{"formula": "SrCaMoAgO6", "sg": "No. 8", "xc": "PET-OMat-S (machine-learned potential)", "remark": "doubtful: the cell and its end members may not have kept one structure", "mixing energy relative to Ca2MoAgO6 and Sr2MoAgO6 in the C2/m structure [meV per atom]": 5.356}